Mo₅As₄ in I4/m, no. 87, r2SCAN structure; r2SCAN + spin-orbit coupling; ballistic conductance per unit area across the (001) plane: 0.605 ×10¹⁵ S/m²; ballistic conductance per unit area across the (100) plane: 0.253 ×10¹⁵ S/m²; ballistic conductance per unit area across the (110) plane: 0.252 ×10¹⁵ S/m²; ballistic conductance per unit area across the (101) plane: 0.582 ×10¹⁵ S/m²; ballistic conductance per unit area across the (111) plane: 0.561 ×10¹⁵ S/m²
indium zinc oxide (amorphous, 1 In per 3 Zn), Zn atom (bonded to 5 O; 2.57 Å from the defect) at interstitial H (charge +1; as a hydroxyl; nearest metals Zn at 2.3 Å, Zn at 2.4 Å, Zn at 2.4 Å, Zn at 2.6 Å and Zn at 2.6 Å); r²SCAN (remark: not checked against measurements; a learned potential made the glass; without the cell's charged background, about 0.2 eV higher per unit of positive charge; with the core hole its sign may differ); Zn 1s binding energy shift without final-state effects, relative to the Zn average in the defect-free film: 0.33 eV; initial-state ΔBE(Zn 1s) vs. the same atom without the defect: 0.06 eV
hydroxylated α-cristobalite SiO₂(101) (single silanols, 4.9 OH/nm²), Hf atom (in Br2H2HfN; bonded to N and 2 Br, and to 2 O of the surface) of the adsorbed product of the step O-HfBr3* + NH3 → O-HfBr2(NH2)* + HBr (earlier: HfBr4 binds at O-H and loses Br as HBr), coverage 0.61 per nm²; r2SCAN on r2SCAN+rVV10 geometries (remark: the product may have lower forms); ground-state partial charge on Hf from Bader analysis: 2.43 e; Hf Bader charge (core-hole state, incl. hole charge): 2.45 e; screening electrons gained by the adsorbate with the core hole (Bader count, which overstates charge transfer): 0.29
SiMe3Cl adsorbed on bare α-MoO3(010), coverage 0.77 per nm², intact; rev-vdW-DF2//r2SCAN+rVV10 (remark: not checked against measurements; at best metastable, as a reacted form is lower in r2SCAN+rVV10); adsorption energy E_ads (negative = exothermic): -0.28 eV
ZrN in Fm3̄m, no. 225, glide on (111) with slip vector 1/2[11̄0]; LDA on r2SCAN geometries (remark: not checked against measurements); unstable stacking-fault energy, relaxed only along the normal: 2477 mJ/m²
H-covered Si₀.₅Ge₀.₅(100)-(2×1) in which both atoms of every dimer carry one H each, reaction Ge2H6 → GeH2(GeH3)* + H* (opening one of the surface's Si-Ge bonds), 1.22 nm² cell, gas at 10 Pa; transition-state theory on r2SCAN+rVV10 (remark: this method missed its lab check on sticking probabilities; one random arrangement of the alloy; with estimated vibrations); Arrhenius activation energy referenced to the adsorbed state at 250 °C: 2.00 eV; log10 A (s⁻¹), reaction from the adsorbed state, 250 °C: 12.8; base-10 logarithm of the unimolecular rate constant from the adsorbed state in s⁻¹ at 250 °C: -6.4; log10 kr (reverse reaction, kr in s⁻¹) at 250 °C: -8.1; log10 of the reactive uptake coefficient at 250 °C: -19.7
surface reaction CH₃OH_ads → CH₃_ads + OH_ads on NiSi₂(111), Si termination; rev-vdW-DF2 (remark: this method missed its lab check); ETS − EIS, with the adsorbed reactant as initial state: 0.87 eV; energy of the activated complex relative to the reactant in the gas phase: 0.39 eV
the gas-phase dissociative electron attachment e⁻ + HfCpMe → HfMe⁻ + Cp; r2SCAN-D4//ωB97X-D3(BJ) (remark: not checked against measurements); thermochemical reaction threshold ΔE(0 K): 4.07 eV
bare W(110) versus amorphous SiO2 with 4.1 OH per nm², initial uptake of bis(cyclopentadienyl)dimethylhafnium after the inhibitor acetylacetone (enol) (100 Pa; a full layer wherever it stays), precursor at 10 Pa; transition-state theory on r2SCAN+rVV10 (no better than guessing on published processes) (remark: this method missed its lab check on sticking probabilities; first steps on ideal surfaces, not a film's selectivity; one patch of a glass that a learned potential made; the slab has a lower form; this approach missed its lab check on selectivity; uptake on W(110) is rough); log10 of the uptake selectivity for W(110) over SiO₂ (ratio of rates) at 150 °C: -27.0; log10 of the uptake selectivity for W(110) over SiO₂ (ratio of rates) at 250 °C: -23.3; log10 of the uptake selectivity for W(110) over SiO₂ (ratio of rates) at 350 °C: -20.6
solid In(C4H10NO)(Me)2 (C4H10NO has SMILES CNCCC[O-]), molecular crystal, space group P21, 2 formula units per primitive cell, hypothetical packing copied from the Ga analogue; rev-vdW-DF2 (remark: the real compound may be bridged, and far less volatile); closest intermolecular In···C contact: 4.18 Å
amorphous Si₂N₂O (1.7 NH₂/nm², 3.4 OH/nm², 3.4 NH/nm²), reaction O-H* + MoO2Cl2 → O-MoO2Cl* + HCl at a full inhibitor layer of (dimethylamino)trimethylsilane (bound by SiMe3(NMe2) + H* → SiC3H9* + C2H7N; 2.5 per nm²), less one molecule per cell,, 1.18 nm² cell; HSE06-D3(BJ)//r2SCAN+rVV10 (remark: not checked against measurements; its edge-sharing tetrahedra may be unusually reactive; one patch of a glass that a learned potential made; the slab has a lower form); ΔE‡ relative to the separated reactants: -0.74 eV; Ea from the adsorbed state: 0.52 eV; reaction energy including product desorption, relative to the separated reactants: -0.55 eV
gas-phase reaction Ti(N(CH3)2)2Cl2 → Ti(N(CH3)2)Cl2 + N(CH3)2; a collision-limit estimate on PBE0-D3(BJ) with Lindemann falloff (remark: not checked against measurements); log10 of the upper-bound rate coefficient in s⁻¹ (300 °C, 100 Pa N₂ buffer gas): -7.5
clean RuAl(110), C atom (in CO; bonded to O, and to Ru of the surface; one of 2 alike) of reacted dicobalt hexacarbonyl tert-butylacetylene (split into C10H9Co2O4 (on Al and Ru), 2 × CO (on Ru) and H (on Ru)), coverage 1.00 per nm²; RPBE ΔSCF on r2SCAN+rVV10 geometries (remark: its lab check passed, but had no case like this; other products may be lower); C 1s binding energy (referenced to the Fermi level, calibrated to one measured line): 285.57 eV
amorphous form of In₂O₃, H atom (of a hydroxyl; nearest O at 0.992 and 1.81 Å; its O has In at 2.19 Å (which has 5 O), In at 2.34 Å (6 O), In at 2.37 Å (6 O)) at interstitial H (charge -1; as a hydroxyl; nearest metals In at 2.6 Å, In at 2.7 Å, In at 3.0 Å, In at 3.2 Å and In at 3.2 Å); r²SCAN (remark: such values missed their lab check, which had only other elements; a learned potential made the glass; it may ionize in a larger cell; metals trap two of the electrons, and in HSE06 such forms are almost never as stable as charge +1; includes a lasting rearrangement of the glass); quadrupolar coupling C_Q(²H): 0.218 MHz; quadrupole asymmetry parameter η: 0.08
bare (110) face of molybdenum, TaCl5 adsorbed on a full inhibitor layer of (dimethylamino)trimethylsilane (bound by SiMe3(NMe2) → SiC5H14N* + ½ H2; 2.0 per nm²), 1.54 nm² cell, gas at 10 Pa; transition-state theory on rev-vdW-DF2//r2SCAN+rVV10 (remark: not checked against measurements; with estimated vibrations); log10(equilibrium coverage) of the molecularly adsorbed species at 400 °C, as a fraction of sites and with reactions neglected: -8.7
MoO₂Br* → MoO₂* + Br* on the Si-terminated tetragonal MoSi₂(112) surface; harmonic transition-state theory on optB88-vdW//rev-vdW-DF2 (remark: the same calculation in rev-vdW-DF2 missed its lab check on barriers); log10 of the reverse rate constant in s⁻¹ at 300 °C, per site at unit coverages: 8.9
Be-Sn co-doped wurtzite GaN with 25% Be and 25% Sn on the cation sites, stress-free, one quasi-random Ga24Be12Sn12N48 cell, single domain; r2SCAN+rVV10 (remark: not checked against measurements); piezoelectric tensor component e33: 1.11 C m⁻²; piezoelectric tensor component e31: -0.46 C m⁻²; piezoelectric tensor component e15: -0.24 C m⁻²; e31,f: -0.79 C m⁻²
second transition state for Ge–Si bond cleavage by aqueous F⁻ in the SiGe cluster model Ge(SiH₃)(OH)₂-SiH₃, 2 further explicit waters, etchant at 1 mol/L, associative path; at this point: Ge-Si breaks; B3LYP-D4/C-PCM; distance between the central Ge and the leaving Si: 3.629 Å; magnitude of the imaginary wavenumber: 42 cm-1
diamond cubic Si in Fd-3m, interstitial C next to interstitial F, charge 0, spin 1/2, about Cs symmetry, nucleus: Si with 4 Si at 2.32 to 2.36 Å, 3.29 Å from the atom with the most spin, mean of 2 alike; r2SCAN on HSE06 geometries (remark: sensitive to the k-mesh; the isotropic part lacks core polarization); Si-29 contact hyperfine constant: -31.9 MHz; axial component b of the ²⁹Si hyperfine tensor (A∥ = a + 2b): -4.57 MHz
Si₂Cl₆ on Ni-terminated δ-Ni₂Si(100), indexed with b < a < c; RPBE//rev-vdW-DF2 (remark: the same calculation in rev-vdW-DF2 missed its lab check); E_ads (negative if bound): 0.27 eV; formation energy relative to HCl(g), SiH₄(g) and H₂(g): -3.74 eV
isolated neutral Br–Os atom pair, lowest electronic state found; scalar-relativistic r2SCAN; energy of the HOMO with the atoms 0.8 Å apart: -4.73 eV; energy of the HOMO with the atoms 0.9 Å apart: -4.74 eV; energy of the HOMO with the atoms 1 Å apart: -5.13 eV; energy of the HOMO with the atoms 1.1 Å apart: -4.46 eV; energy of the HOMO with the atoms 1.2 Å apart: -4.26 eV; energy of the HOMO with the atoms 1.3 Å apart: -4.21 eV
Au in Fm3̄m, no. 225, freestanding 0.56-nm-diameter nanowire oriented along the [111] direction, 10 atoms per repeat; RPBE on rescaled r2SCAN geometries (remark: not checked against measurements; partly reconstructed from the ideal cut); energy per atom relative to the bulk crystal at 0 K: 0.578 eV per atom; excess energy per unit nominal surface area at 0 K: 0.71 J m⁻²
reaction Si(OH)F₂-OSiH₃ + CH3COOH (aq, Si-O cleavage, SiO₂ cluster model), 3 further explicit waters, etchant at 1 mol/L, associative path; r2SCAN-D4/SMD//B3LYP-D4 (remark: this method missed its lab check; in ωB97M-V/SMD it lies below a neighboring minimum, so is no barrier from that side); G_rel of the 1st TS (forming Si–O bond, 25 °C, zero at separated reactants): 31.2 kJ mol⁻¹
germanium-doped tetragonal-phase ZrO₂ (P42/nmc), doping level 3.12% of cation sites, stress-free, one quasi-random Zr31GeO64 cell; r2SCAN+rVV10; average transverse effective charge Z*T of Ge: 3.86 e; average transverse effective charge Z*T of Zr: 5.44 e; average transverse effective charge Z*T of O: -2.70 e
isolated neutral O–Co atom pair, lowest electronic state found, classical scattering by the repulsive part of the potential, by centre-of-mass energy; scalar-relativistic PBE0 (remark: not checked against measurements); transport cross-section σtr at E = 100 eV: 1.97 Å²; transport cross-section σtr at E = 300 eV: 1.16 Å²; transport cross-section σtr at E = 1000 eV: 0.588 Å²; transport cross-section σtr at E = 3000 eV: 0.258 Å²
aqueous conversion of [Ga(HP2O7)(OH)(H2O)3]⁻ (octahedral, singlet, ligand bound by 2 phosphoryl O, protonated at phosphoryl O) to [Ga(H2P2O7)(OH)2(H2O)2]⁻ (octahedral, singlet, ligand bound by 2 phosphoryl O, protonated at phosphoryl O ×2), balanced by liquid water; ligand, in any protonation state: pyrophosphate; PBE0-D3(BJ)/SMD//B3LYP-D4 with no outer waters (remark: not checked against measurements); standard-state Gibbs free energy change (25 °C): 1.1 kJ mol⁻¹
polar orthorhombic (Pca21) HfO2 with Zr on 75% of the cation sites, with the dopants filling adjacent cation planes in turn, normal to the polar phase's b axis, stress-free, Zr24Hf8O64 cell, single domain, axis 1 the long one and 3 along the polarization as counted from fluorite; HSE06 (remark: not checked against measurements); elastic stiffness constant C11: 363 GPa; elastic stiffness constant C22: 410 GPa; elastic stiffness constant C33: 402 GPa; elastic stiffness constant C23: 132 GPa; elastic stiffness constant C13: 103 GPa; elastic stiffness constant C12: 139 GPa
polar orthorhombic ZrO₂ (space group 29) with cation-site Sc at 6.25% and compensating O vacancies on 1.56% of the O sublattice, (001) film at +3% biaxial strain, one quasi-random Zr30Sc2O63 cell, single domain, axis 1 the long one and 3 along the polarization as counted from fluorite; r²SCAN (remark: not checked against measurements); piezoelectric tensor component e33: -2.39 C m⁻²; piezoelectric tensor component e31: -4.20 C m⁻²; piezoelectric tensor component e32: -2.48 C m⁻²; piezoelectric tensor component e15: -0.77 C m⁻²; piezoelectric tensor component e24: 0.31 C m⁻²
SiO2 on Si(110), Si atom (bonded to 3 Si at 2.35 to 2.42 Å; 2.1 Å from the defect's centre; 4.9 Å into the Si from the interface) at a Si vacancy (charge -2; 4.8 Å into the Si from the interface) in a stack; HSE06 ΔSCF (remark: atoms' shifts narrowly missed their lab check; one small model of the interface; the frozen core made Si's shifts 12% too large in test molecules); defect-induced shift in the Si 2p binding energy of the same atom: -1.10 eV
AlH(CH3)2Cl adsorbed on Al-terminated γ-TiAl(110); RPBE//rev-vdW-DF2 (remark: the same calculation in rev-vdW-DF2 missed its lab check; a bond is so stretched that an adsorbate may be little more than its pieces; some starts fell apart, so it may be short-lived); formation energy ΔEf with respect to solid aluminum and gaseous CH₄, HCl and H₂: -0.11 eV
shorted Hf₀.₅Zr₀.₅O₂-based FeCAP (Pca21 phase, (001) orientation) with Mo(001) electrodes, 8 cation planes thick, ordered alloy, bcc Mo strained to fit the film, abrupt single-domain model, polarization counted from cubic fluorite; r2SCAN+rVV10 (remark: not checked against measurements; the electrode is strained by up to 5.6%); through-thickness electric field in the film (positive along P, negative against it): 1.5 MV/cm
an isolated pair of neutral Tc and Cd atoms, lowest electronic state found, spin-unrestricted; scalar-relativistic r2SCAN; expectation value of the S² operator with the atoms 1.4 Å apart: 0.82; expectation value of the S² operator with the atoms 1.5 Å apart: 0.82; expectation value of the S² operator with the atoms 1.6 Å apart: 3.87; expectation value of the S² operator with the atoms 1.8 Å apart: 3.87; expectation value of the S² operator with the atoms 2 Å apart: 3.88; expectation value of the S² operator with the atoms 2.2 Å apart: 8.82